Simulation summary

β-Si3N4, antimony substituting for silicon, charge -1, atom: N with 2 Si at 1.71 Å and 1 Sb at 2.06 Å, 1.9 Å from the defect; r²SCAN; net Bader charge on N in the ground state -2.09 e; shift in the QTAIM atomic charge of N from its value in the defect-free crystal 0.22 e